NiTe, sheet, two layers, turned 180°, Te over a deeper Te | r²SCAN+D3(BJ) | DOS near EF (about ±0.2 eV): 0.749 states/eV per atom | interlayer binding energy of the bilayer: 0.702 J/m^2